DFT results

| crystal | space group | system | method | remark | result |
|---|---|---|---|---|---|
| At2Cd | P-3m1, No. 164 | - | TPSS | doubtful: it includes the strain energy of another functional's geometry | formation enthalpy -0.64 eV per atom |
| SrPtO3 | R-3 | (11-20) surface, 11.1 Å film | SCAN+rVV10 | - | EA 3.81 eV |
| As4PSe3Y8 | R-3m, No. 166 | neutral Se vacancy defect, 32-atom host supercell, chemical potentials taken from the elemental phases | HSE06 | doubtful: it includes the strain energy of another functional's geometry | defect formation enthalpy ΔH_f 4.58 eV |
| As2ClCu2F9 | P1, No. 1 | intermediate pair | LDA | not the ground state | total spin moment per cell 0.000 μB; largest on-site spin moment 0.000 μB |